Relaxed structures from a DFT study of Ti on In's site at the In core of the 30° Shockley partial in InP (F-43m)

They can include metastable forms and reference structures, such as a clean host or a free molecule. Learned potentials proposed many of the starting structures, and made any amorphous part.

The defect in the perfect supercell (In287P288Ti, net moment 1 μB), relaxed in r2SCAN:
576
Lattice="21.7031 -20.4618 0 21.7031 20.4618 0 0 0 16.707" pbc="T T T"
P 21.703 -17.905 -0.001
In 24.114 -17.052 0
P 16.881 -14.496 -0.001
P 24.115 -14.494 0
In 19.292 -13.642 0
In 26.527 -13.641 0.001
P 12.058 -11.085 -0.001
P 19.293 -11.084 0
P 26.528 -11.084 0.002
In 14.469 -10.232 0
In 21.704 -10.231 0.001
In 28.939 -10.232 0.004
P 14.469 -7.674 0
P 21.706 -7.672 0.001
P 28.948 -7.675 0.001
In 9.645 -6.822 -0.001
In 16.881 -6.821 0.001
In 24.118 -6.82 0.001
P 9.646 -4.264 0
P 16.881 -4.263 0.001
P 24.116 -4.263 0.001
In 4.822 -3.411 -0.001
In 12.057 -3.411 0
In 19.292 -3.409 0.001
In 26.528 -3.411 0.001
P 4.823 -0.853 -0.001
P 12.057 -0.853 0.001
P 19.291 -0.851 0.001
P 26.527 -0.853 0
In -0.001 -0.002 -0.002
In 7.234 -0.001 0
In 14.469 0.001 0.001
In 21.703 0.001 0.001
P 7.234 2.557 0.001
P 14.468 2.558 0.001
P 21.703 2.559 0.001
P 28.938 2.557 -0.001
In 9.646 3.409 0.001
In 16.879 3.414 0.001
In 24.114 3.41 0
P 9.646 5.967 0.003
P 16.878 5.972 0
P 24.114 5.968 0
P 31.35 5.965 -0.002
In 12.057 6.82 0.002
In 19.29 6.822 0
In 26.526 6.82 -0.001
In 33.761 6.819 -0.002
P 12.056 9.375 0.004
P 19.289 9.379 0
P 26.525 9.378 -0.001
In 14.462 10.246 -0.001
In 21.701 10.231 -0.001
In 28.937 10.229 -0.001
P 28.936 12.787 -0.001
In 24.111 13.641 -0.001
P 24.113 16.198 -0.001
In 20.498 -17.052 2.087
P 20.498 -14.494 2.088
P 27.731 -14.495 2.09
In 15.675 -13.643 2.087
In 22.91 -13.641 2.089
P 15.675 -11.085 2.088
P 22.91 -11.083 2.089
P 30.143 -11.085 2.092
In 10.852 -10.232 2.087
In 18.087 -10.231 2.088
In 25.322 -10.231 2.09
P 10.851 -7.674 2.088
P 18.088 -7.673 2.089
P 25.326 -7.673 2.089
P 32.553 -7.675 2.094
In 13.263 -6.821 2.089
In 20.499 -6.82 2.09
In 27.739 -6.821 2.09
In 34.967 -6.827 2.076
P 6.028 -4.264 2.087
P 13.263 -4.263 2.089
P 20.498 -4.262 2.09
P 27.736 -4.264 2.088
P 34.967 -4.268 2.083
In 8.44 -3.411 2.088
In 15.675 -3.41 2.089
In 22.91 -3.41 2.09
In 30.148 -3.413 2.085
In 37.377 -3.412 2.084
P 1.204 -0.854 2.087
P 8.44 -0.854 2.088
P 15.675 -0.852 2.089
P 22.909 -0.852 2.089
P 30.146 -0.855 2.085
P 37.378 -0.854 2.085
In 3.616 -0.001 2.088
In 10.851 -0.001 2.089
In 18.086 0.002 2.09
In 25.321 0 2.089
In 32.561 -0.015 2.077
In 39.789 -0.001 2.086
P 32.558 2.546 2.082
P 3.617 2.556 2.088
P 10.851 2.557 2.09
P 18.085 2.56 2.09
P 25.32 2.558 2.088
P 39.789 2.557 2.087
In 6.028 3.409 2.089
In 13.263 3.41 2.09
In 20.497 3.411 2.089
In 27.732 3.409 2.087
In 34.967 3.407 2.085
P 13.261 5.967 2.09
P 20.496 5.969 2.089
P 27.732 5.967 2.087
P 34.967 5.965 2.086
In 8.44 6.819 2.091
In 15.67 6.826 2.087
In 22.908 6.821 2.088
In 30.144 6.818 2.087
P 15.666 9.385 2.087
P 22.907 9.379 2.088
P 30.143 9.376 2.087
In 10.851 10.23 2.091
In 18.079 10.233 2.085
In 25.319 10.23 2.087
P 18.062 12.791 2.072
P 25.317 12.788 2.087
In 20.481 13.641 2.079
In 27.73 13.64 2.087
P 20.494 16.198 2.086
In 22.906 17.05 2.086
P 21.703 -17.905 4.176
In 24.115 -17.052 4.177
P 16.881 -14.494 4.176
P 24.115 -14.494 4.177
In 19.293 -13.641 4.176
In 26.526 -13.642 4.178
P 12.058 -11.085 4.176
P 19.293 -11.083 4.177
P 26.526 -11.084 4.179
In 14.47 -10.232 4.176
In 21.704 -10.23 4.178
In 28.938 -10.232 4.18
P 14.47 -7.673 4.177
P 21.706 -7.672 4.178
P 28.939 -7.674 4.181
In 9.645 -6.822 4.176
In 16.882 -6.82 4.178
In 24.118 -6.821 4.178
In 31.35 -6.821 4.18
P 9.646 -4.264 4.176
P 16.881 -4.262 4.178
P 24.117 -4.263 4.177
P 31.35 -4.264 4.176
P 38.582 -4.263 4.174
In 4.821 -3.412 4.176
In 12.057 -3.411 4.177
In 19.292 -3.408 4.178
In 26.529 -3.411 4.176
In 33.762 -3.412 4.17
P 4.822 -0.854 4.176
P 12.057 -0.853 4.178
P 19.291 -0.85 4.179
P 26.528 -0.853 4.176
P 33.762 -0.855 4.172
P 40.995 -0.853 4.175
In 0 -0.001 4.175
In 7.234 -0.001 4.177
In 14.469 0 4.178
In 21.703 0.001 4.178
In 28.94 -0.002 4.175
In 36.173 -0.001 4.173
P 7.234 2.556 4.177
P 14.468 2.558 4.178
P 21.702 2.559 4.178
P 28.939 2.556 4.175
P 36.173 2.557 4.174
In 9.645 3.409 4.178
In 16.879 3.415 4.178
In 24.114 3.41 4.177
In 31.352 3.404 4.171
In 38.584 3.41 4.175
P 9.645 5.967 4.179
P 16.876 5.973 4.177
P 24.113 5.968 4.177
P 31.351 5.963 4.173
In 12.056 6.82 4.179
In 19.289 6.824 4.176
In 26.525 6.82 4.176
In 33.761 6.819 4.175
P 12.055 9.377 4.18
P 19.286 9.382 4.174
P 26.525 9.378 4.176
In 14.465 10.232 4.18
In 21.699 10.232 4.175
In 28.937 10.229 4.176
P 14.463 12.789 4.173
P 21.692 12.79 4.169
P 28.936 12.787 4.176
In 16.873 13.642 4.172
In 24.106 13.64 4.173
P 24.112 16.198 4.175
In 19.29 17.051 4.175
In 20.498 -17.051 6.264
P 20.498 -14.493 6.265
P 27.732 -14.494 6.266
In 15.676 -13.641 6.264
In 22.91 -13.641 6.266
P 15.676 -11.083 6.265
P 22.91 -11.083 6.266
P 30.143 -11.084 6.268
In 10.852 -10.232 6.264
In 18.087 -10.23 6.266
In 25.321 -10.231 6.267
P 10.851 -7.674 6.265
P 18.089 -7.672 6.266
P 25.322 -7.673 6.268
P 32.554 -7.673 6.27
In 13.263 -6.821 6.265
In 20.502 -6.82 6.267
In 27.734 -6.821 6.269
In 34.963 -6.818 6.265
P 6.028 -4.264 6.264
P 13.263 -4.263 6.266
P 20.499 -4.262 6.266
P 27.733 -4.263 6.266
P 34.966 -4.262 6.26
In 8.439 -3.412 6.265
In 15.675 -3.41 6.266
In 22.912 -3.41 6.266
In 30.145 -3.411 6.265
In 37.377 -3.41 6.262
P 1.206 -0.853 6.264
P 8.44 -0.854 6.265
P 15.675 -0.851 6.266
P 22.91 -0.852 6.266
P 30.145 -0.854 6.264
P 37.378 -0.852 6.262
In 3.617 0 6.264
In 10.851 -0.001 6.266
In 18.085 0.005 6.267
In 25.323 -0.001 6.265
In 32.556 -0.001 6.261
In 39.789 0 6.263
P 3.618 2.557 6.265
P 10.851 2.557 6.266
P 18.083 2.564 6.268
P 25.321 2.557 6.265
P 32.556 2.556 6.262
P 39.79 2.558 6.264
In 6.029 3.41 6.266
In 13.262 3.411 6.267
In 20.496 3.413 6.266
In 27.734 3.408 6.264
In 34.967 3.41 6.263
P 13.262 5.968 6.267
P 20.494 5.971 6.266
P 27.732 5.966 6.264
P 34.967 5.968 6.264
In 8.44 6.82 6.267
In 15.672 6.824 6.268
In 22.907 6.822 6.265
In 30.145 6.817 6.263
P 15.671 9.382 6.269
P 22.904 9.38 6.264
P 30.144 9.375 6.263
In 10.851 10.231 6.268
In 18.083 10.233 6.265
In 25.317 10.231 6.264
P 18.082 12.79 6.261
P 25.314 12.789 6.262
In 20.493 13.642 6.262
In 27.727 13.64 6.263
P 20.497 16.2 6.263
In 22.908 17.052 6.263
P 38.584 -4.261 8.35
In 33.761 -3.411 8.35
P 33.762 -0.853 8.349
P 21.704 -17.904 8.353
In 24.115 -17.051 8.354
P 16.882 -14.493 8.353
P 24.115 -14.493 8.354
In 19.293 -13.64 8.354
In 26.527 -13.641 8.355
P 12.058 -11.084 8.353
P 19.294 -11.083 8.354
P 26.527 -11.084 8.356
In 14.47 -10.231 8.353
In 21.705 -10.23 8.355
In 28.939 -10.231 8.357
P 14.47 -7.673 8.354
P 21.709 -7.672 8.356
P 28.941 -7.674 8.358
In 9.644 -6.822 8.352
In 16.882 -6.82 8.354
In 24.122 -6.821 8.359
In 31.351 -6.821 8.36
P 9.646 -4.264 8.353
P 16.881 -4.262 8.354
P 24.117 -4.263 8.356
P 31.35 -4.263 8.354
In 4.823 -3.411 8.353
In 12.057 -3.41 8.354
In 19.293 -3.409 8.354
In 26.529 -3.412 8.356
P 4.823 -0.853 8.353
P 12.058 -0.852 8.354
P 19.292 -0.85 8.354
P 26.528 -0.854 8.354
P 40.996 -0.852 8.351
In 0.001 0 8.352
In 7.235 0 8.354
In 14.469 0.002 8.355
In 21.704 0.001 8.354
In 28.94 -0.002 8.354
In 36.173 0 8.35
P 7.235 2.557 8.354
P 14.468 2.56 8.355
P 21.703 2.559 8.353
P 28.939 2.556 8.353
P 36.173 2.558 8.351
In 9.646 3.411 8.355
In 16.878 3.418 8.357
In 24.115 3.411 8.353
In 31.351 3.407 8.352
In 38.584 3.411 8.352
P 9.646 5.968 8.355
P 16.875 5.978 8.361
P 24.114 5.969 8.352
P 31.35 5.965 8.352
In 12.057 6.822 8.355
In 19.289 6.824 8.355
In 26.526 6.82 8.352
In 33.761 6.82 8.352
P 12.057 9.38 8.356
P 19.286 9.382 8.356
P 26.525 9.378 8.352
In 14.466 10.237 8.358
In 21.699 10.233 8.354
In 28.937 10.229 8.352
P 14.467 12.794 8.357
P 21.697 12.79 8.353
P 28.935 12.787 8.351
In 16.878 13.644 8.35
In 24.11 13.641 8.352
P 24.114 16.199 8.352
In 19.292 17.053 8.351
In 20.499 -17.05 10.441
P 20.499 -14.493 10.442
P 27.733 -14.494 10.443
In 15.675 -13.642 10.441
In 22.911 -13.64 10.443
P 15.675 -11.084 10.442
P 22.912 -11.082 10.444
P 30.145 -11.083 10.445
In 10.852 -10.232 10.441
In 18.087 -10.231 10.442
In 25.324 -10.23 10.445
P 10.851 -7.674 10.441
P 18.088 -7.673 10.443
P 25.332 -7.672 10.448
P 32.56 -7.673 10.447
In 13.263 -6.821 10.442
In 20.5 -6.82 10.443
P 6.028 -4.264 10.441
P 13.263 -4.263 10.442
P 20.498 -4.262 10.443
P 27.735 -4.264 10.445
P 34.967 -4.26 10.436
In 8.44 -3.411 10.442
In 15.675 -3.41 10.442
In 22.91 -3.41 10.443
In 30.148 -3.414 10.445
In 37.378 -3.409 10.439
P 1.206 -0.852 10.441
P 8.441 -0.853 10.442
P 15.675 -0.852 10.443
P 22.909 -0.852 10.442
P 30.146 -0.856 10.442
P 37.38 -0.851 10.438
In 3.618 0 10.441
In 10.852 0.001 10.443
In 18.086 0.002 10.442
In 25.321 0 10.442
In 32.558 -0.006 10.44
In 39.79 0.001 10.44
P 3.618 2.558 10.442
P 10.852 2.559 10.443
P 18.085 2.561 10.443
P 25.321 2.558 10.441
P 32.557 2.553 10.441
P 39.791 2.559 10.44
In 6.029 3.411 10.443
In 13.264 3.413 10.444
In 20.497 3.412 10.442
In 27.733 3.41 10.441
In 34.967 3.409 10.44
P 13.262 5.972 10.445
P 20.496 5.97 10.442
P 27.732 5.967 10.441
P 34.967 5.967 10.441
In 8.441 6.821 10.444
In 22.908 6.821 10.441
In 30.144 6.819 10.44
P 22.907 9.379 10.441
P 30.143 9.377 10.441
In 10.853 10.233 10.446
In 18.082 10.237 10.445
In 25.319 10.231 10.44
P 18.077 12.794 10.443
P 25.318 12.789 10.441
In 20.491 13.644 10.443
In 27.73 13.64 10.441
P 20.497 16.201 10.44
In 22.909 17.052 10.44
In 27.747 -6.821 10.453
In 34.972 -6.819 10.454
In 15.669 6.836 10.451
P 15.664 9.4 10.458
P 21.704 -17.903 12.53
In 24.116 -17.05 12.53
P 16.881 -14.495 12.53
P 24.117 -14.492 12.531
In 19.293 -13.641 12.53
In 26.529 -13.639 12.532
P 12.058 -11.085 12.529
P 19.293 -11.083 12.531
P 26.531 -11.081 12.533
In 14.469 -10.231 12.53
In 21.705 -10.23 12.531
In 28.944 -10.23 12.536
P 14.469 -7.673 12.53
P 21.706 -7.672 12.532
P 28.963 -7.672 12.543
In 9.645 -6.821 12.53
In 16.881 -6.82 12.531
In 24.119 -6.82 12.533
P 9.646 -4.263 12.53
P 16.881 -4.262 12.531
P 24.116 -4.262 12.532
P 31.355 -4.265 12.534
P 38.586 -4.26 12.526
In 4.823 -3.411 12.53
In 12.057 -3.41 12.53
In 19.292 -3.409 12.531
In 26.528 -3.411 12.532
In 33.771 -3.421 12.537
P 4.824 -0.853 12.53
P 12.058 -0.852 12.531
P 19.291 -0.851 12.531
P 26.527 -0.853 12.53
P 33.766 -0.861 12.529
P 40.996 -0.852 12.527
In 0.001 0.001 12.529
In 7.235 0.001 12.53
In 14.469 0.001 12.531
In 21.703 0.001 12.531
In 28.939 -0.001 12.53
In 36.174 -0.001 12.526
P 7.236 2.559 12.531
P 14.469 2.559 12.531
P 21.703 2.559 12.53
P 28.938 2.557 12.529
P 36.173 2.556 12.528
In 9.647 3.412 12.532
In 16.879 3.414 12.531
In 24.115 3.41 12.53
In 31.351 3.407 12.529
In 38.584 3.409 12.529
P 9.648 5.971 12.532
P 16.879 5.973 12.532
P 24.114 5.968 12.53
P 31.35 5.965 12.529
In 12.059 6.827 12.533
In 19.291 6.823 12.53
In 26.526 6.82 12.529
In 33.761 6.819 12.529
P 12.057 9.384 12.535
P 19.29 9.38 12.53
P 26.525 9.378 12.529
In 21.701 10.232 12.529
In 28.937 10.23 12.529
In 14.459 10.263 12.548
P 21.699 12.79 12.53
P 28.936 12.788 12.529
In 16.863 13.643 12.531
In 24.111 13.641 12.529
P 24.114 16.199 12.529
In 19.292 17.052 12.528
In 31.381 -6.822 12.552
P 14.425 12.842 12.602
In 20.497 -17.053 14.618
P 20.498 -14.495 14.618
P 27.736 -14.491 14.62
In 15.675 -13.642 14.618
In 22.909 -13.641 14.619
P 15.675 -11.084 14.618
P 22.911 -11.083 14.62
P 30.151 -11.079 14.624
In 10.852 -10.232 14.618
In 18.087 -10.231 14.619
In 25.322 -10.231 14.62
In 32.56 -10.217 14.625
P 10.851 -7.674 14.618
P 18.087 -7.673 14.619
P 25.327 -7.673 14.62
P 32.65 -7.651 14.638
In 13.263 -6.821 14.619
In 20.499 -6.82 14.62
In 27.739 -6.821 14.623
Ti 34.966 -6.821 14.619
P 34.978 -4.36 14.599
P 6.028 -4.264 14.618
P 13.263 -4.263 14.619
P 20.498 -4.262 14.62
P 27.734 -4.263 14.62
In 8.44 -3.411 14.618
In 15.675 -3.41 14.619
In 22.91 -3.41 14.62
In 30.146 -3.412 14.619
In 37.366 -3.42 14.612
P 1.206 -0.853 14.617
P 8.44 -0.853 14.619
P 15.675 -0.852 14.62
P 22.909 -0.852 14.619
P 30.145 -0.854 14.617
P 37.376 -0.861 14.613
In 3.618 0 14.618
In 10.852 0 14.619
In 18.086 0.002 14.62
In 25.321 0 14.619
In 32.558 -0.007 14.614
In 39.788 -0.005 14.616
P 3.619 2.558 14.619
P 10.852 2.558 14.62
P 18.085 2.56 14.619
P 25.32 2.558 14.618
P 32.557 2.552 14.617
P 39.788 2.554 14.617
In 6.03 3.412 14.619
In 13.263 3.412 14.62
In 20.497 3.412 14.619
In 27.732 3.41 14.617
In 34.967 3.408 14.617
P 13.263 5.969 14.62
P 20.496 5.969 14.619
P 27.732 5.967 14.617
P 34.967 5.966 14.617
In 8.445 6.824 14.621
In 15.672 6.827 14.619
In 22.908 6.821 14.618
In 30.144 6.818 14.617
P 15.671 9.385 14.622
P 22.907 9.379 14.618
P 30.143 9.377 14.617
In 18.083 10.233 14.618
In 25.319 10.231 14.617
P 18.079 12.79 14.615
P 25.318 12.788 14.617
In 20.491 13.642 14.618
In 27.73 13.64 14.618
P 20.496 16.199 14.617
In 22.908 17.051 14.617
P 14.404 12.812 16.635
In 31.362 -6.827 16.701
P 31.353 -4.268 16.704
P 38.578 -4.265 16.702
In 33.772 -3.44 16.685
P 33.768 -0.877 16.694
P 40.993 -0.856 16.705
In 28.939 -0.001 16.705
In 36.174 -0.006 16.702
P 36.172 2.552 16.704
In 31.351 3.406 16.704
In 38.583 3.408 16.705
P 21.698 12.788 16.705
In 16.846 13.64 16.689
In 19.287 17.048 16.704
